Simulation summary

- 2H-AlN, Ni_Al, charge +1, spin 1, about C3v symmetry, nucleus: N with 4 Al at 1.89 to 1.90 Å, 4.76 Å from the atom with the most spin, mean of 3 alike: r²SCAN on HSE06 geometries (remark: may be spin-contaminated; in a test radical the isotropic part was over 25% off the all-electron value) ¹⁴N isotropic hyperfine coupling constant -0.25 MHz, ¹⁴N anisotropic hyperfine constant b (A∥ = a + 2b) -0.38 MHz